Simulation summary

Calculations on InBNP (space group P3m1) (at a pressure of 5 GPa) with PBE yield a lattice constant a of 3.328 Å, a lattice constant c of 5.673 Å, a density of 5.206 g/cm³, a mean distance to the nearest neighbour of 1.812 Å and a mean distance from the In site to its 3 nearest neighbours of 2.138 Å.

With PBEsol, we obtain for cubic perovskite PbHfO<sub>3</sub> (at a pressure of 8 GPa) a lattice constant a of 4.052 Å, a density of 10.82 g/cm³, a mean distance to the nearest neighbour of 2.194 Å, a shortest distance from O to its first shell of neighbours of 2.026 Å, a longest distance from O to its first shell of neighbours of 2.026 Å and a change in volume of -3.951 %.

Calculations on Fe<sub>6</sub>Co<sub>5</sub>Ni (space group Pmmm) ([010] axis strained uniaxially by -0.8%) with PBE yield a lattice constant a of 2.867 Å, a lattice constant b of 5.646 Å, a lattice constant c of 8.528 Å, a density of 8.282 g/cm³, a mean distance to the nearest neighbour of 2.459 Å and a shortest distance from Co to its first shell of neighbours of 2.455 Å.

Calculations on Pd (space group Fm-3m) with r2SCAN yield a lattice constant a of 3.908 Å, a density of 11.84 g/cm³, a mean distance to the nearest neighbour of 2.764 Å, a shortest distance from Pd to its first shell of neighbours of 2.764 Å and a longest distance from Pd to its first shell of neighbours of 2.764 Å. In experiments on it, a = 3.89 Å (cubic) and the density is 12.02 g/cm³ (at STP).

With r2SCAN+rVV10, we obtain for B<sub>2</sub>NP (space group P-6m2) a lattice constant a of 2.909 Å, a lattice constant c of 7.191 Å, a density of 2.099 g/cm³, a mean distance to the nearest neighbour of 1.679 Å, a shortest distance from N to its first shell of neighbours of 1.679 Å and a longest distance from N to its first shell of neighbours of 1.679 Å.

With PBEsol, we obtain for ordered Cd<sub>0.8</sub>Hg<sub>0.2</sub>Se<sub>0.4</sub>Te<sub>0.6</sub> (space group Imm2) ((100) in-plane biaxial strain of -1%) a lattice constant a of 4.548 Å, a lattice constant b of 4.459 Å, a lattice constant c of 31.04 Å, a density of 6.283 g/cm³, a mean distance to the nearest neighbour of 2.721 Å and a shortest distance from Hg to its first shell of neighbours of 2.794 Å.

With PBE, we obtain for 10H-SiC (space group P3m1) a lattice constant a of 3.094 Å, a lattice constant c of 25.31 Å, a density of 3.172 g/cm³ and a mean distance to the nearest neighbour of 1.895 Å. In the lab, it shows a = 3.08, c = 25.18 Å (10H). In the lab, SiC (alpha, wurtzite, P63mc) shows a density of 3.21 g/cm³ (300 K).

Calculations on ordered Hf<sub>0.5</sub>Zr<sub>0.5</sub>O<sub>2</sub> (space group P2<sub>1</sub>) with PBEsol yield a lattice constant a of 5.103 Å, a lattice constant b of 5.187 Å, a lattice constant c of 5.269 Å, a density of 8.059 g/cm³, a mean distance to the nearest neighbour of 2.075 Å and a β of the conventional cell of 99.58 °.

With PBEsol, we obtain for Ir<sub>3</sub>Co<sub>7</sub> (space group P3m1) ((0001) in-plane biaxial strain of -0.5%) a lattice constant a of 2.587 Å, a lattice constant c of 20.21 Å, a density of 14.02 g/cm³, a mean distance to the nearest neighbour of 2.478 Å, a shortest distance from Co to its first shell of neighbours of 2.420 Å and a longest distance from Co to its first shell of neighbours of 2.587 Å.

With PBEsol, we obtain for RbOH (space group P2<sub>1</sub>/m) ((010) in-plane biaxial strain of +1.5%) a lattice constant a of 4.212 Å, a lattice constant b of 4.080 Å, a lattice constant c of 6.048 Å, a density of 3.381 g/cm³ and a mean distance to the nearest neighbour of 1.573 Å. Experiment gives unstrained RbOH (P21/m) a density of 3.2 g/cm³ (298 K).

Calculations on LaNiGa2 (space group Cmmm) (+2.25% biaxial strain in the (001) plane) with LDA yield a lattice constant a of 4.252 Å, a lattice constant b of 17.64 Å, a lattice constant c of 4.077 Å, a density of 7.320 g/cm³, a mean distance to the nearest neighbour of 2.609 Å and a shortest distance from Ni to its first shell of neighbours of 2.400 Å.

With PBEsol, we obtain for MgNiO<sub>2</sub> (space group R-3m) a lattice constant a of 2.979 Å, a lattice constant c of 14.17 Å, a density of 5.258 g/cm³, a mean distance to the nearest neighbour of 2.086 Å, a shortest distance from Ni to its first shell of neighbours of 2.087 Å and a longest distance from Ni to its first shell of neighbours of 2.087 Å.

With PBE+U, we obtain for CuNi3Fe8O16 (space group C2) a lattice constant a of 8.549 Å, a lattice constant b of 8.459 Å, a lattice constant c of 8.557 Å and a β of the conventional cell of 90.10 °.

With PBEsol, we obtain for SrNi2Ag3 (space group P6/mmm) (+1% biaxial strain in the (0001) plane) a lattice constant a of 5.507 Å, a lattice constant c of 4.148 Å, a density of 8.059 g/cm³, a mean distance to the nearest neighbour of 2.707 Å, a shortest distance from Sr to its first shell of neighbours of 3.179 Å and a longest distance from Sr to its first shell of neighbours of 3.447 Å.

With PBE, we obtain for Ta<sub>3</sub>AlC<sub>2</sub> MAX phase a lattice constant a of 3.101 Å, a lattice constant c of 19.28 Å, a density of 12.28 g/cm³, a mean distance to the nearest neighbour of 2.310 Å, a shortest distance from Ta to its first shell of neighbours of 2.193 Å and a longest distance from Ta to its first shell of neighbours of 2.223 Å. Measurements on it find a = 3.09, c = 19.16 Å and a density of 12.2 g/cm³ (theoretical density from lattice parameters).

With PBE, we obtain for ordered Mg<sub>0.5</sub>Zn<sub>0.5</sub>O (space group P-4m2) a lattice constant a of 3.284 Å, a lattice constant c of 4.550 Å, a density of 4.117 g/cm³, a mean distance to the nearest neighbour of 1.991 Å, a shortest distance from Zn to its first shell of neighbours of 2.011 Å and a longest distance from Zn to its first shell of neighbours of 2.011 Å.